Calculated properties

With r2SCAN, we obtain for Cd_Y in 2H-YCuO2 (space group P63/mmc) (1 out of 8) a total spin magnetic moment of the cell of 1 Bohr magnetons and a largest local magnetic moment (spin contribution) of 0.114 Bohr magnetons.
Calculations on a (100)-oriented surface of BaAu2BiSb (space group P4/nmm) (film thickness 9.9 Å) with LDA yield an electronic density of states near the Fermi level (within about 0.2 eV) of 0.464 states/eV per atom.
With r2SCAN, we obtain for Ni_Pt in BaPtP2 (space group P2/m) (1 out of 8) a substitution energy of 1.00 eV.
With r2SCAN, we obtain for LaLuTa2N4O2 (space group Fmm2) an average distance d_avg from Lu to the 8 nearest atoms of 2.572 Å.
Calculations on VWAsP (space group Pmn21) with r2SCAN+D3(BJ)-ATM yield an E_form of -0.51 eV/atom.
With r2SCAN, we obtain for a (100)-oriented surface of Cd5OS4 (space group I-4m2) (film thickness 6.1 Å) (remark: doubtful: the cells may differ in a second way, such as a distortion that only some of them made, so their differences needn't come from the stated change) an electron affinity of 4.37 eV.
Calculations on Ge_Sn in SrSnO3 (space group Imma) (1 out of 6) with PBEsol yield a theoretical largest spacing between adjacent energy levels near the Fermi level of 1.730 eV and a theoretical highest occupied to lowest unoccupied eigenvalue gap of 1.730 eV. Measurements on undoped SrSnO3 (Pnma) find a band gap of 4.16 eV.
With HISS, we obtain for a slab model of the (0001) surface of Rh2Ni3 (thickness ≈ 10 Å, indexed as {111} in the underlying cubic cell) an electronic density of states near the Fermi level (within about 0.2 eV) of 0.378 states/eV per atom, a spin polarization around the Fermi energy of -26.50 % and a largest local magnetic moment (spin contribution) of 1.041 Bohr magnetons.